Computed values

According to HSE06 hybrid DFT, vanadium (V, which isn't a vacancy) on Al's site in wurtzite AlN (P63mc) has a r_min(V–N), charge state q = +2 of 1.81 Å, a displacement of V from the lattice site in charge state +2 of 0.01 Å, a r_min(V–N), charge state q = +1 of 1.86 Å, a displacement of V from the lattice site in charge state +1 of 0.05 Å, a r_min(V–N), charge state q = 0 of 1.95 Å and a displacement of V from the lattice site in charge state 0 of 0.06 Å.
At the HSE06 hybrid DFT level, a vanadium-on-aluminum substitution in Al₇BN₈ (Cm, no. 8) (atomically ordered alloy, substitution at the 4b Wyckoff site, 4 neighbouring N atoms, average site–N distance 1.90 Å) shows a r_min(V–N), charge state q = -1 of 2.02 Å, a displacement of V from the lattice site in charge state -1 of 0.21 Å, a r_min(V–N), charge state q = -2 of 2.02 Å and a displacement of V from the lattice site in charge state -2 of 0.30 Å.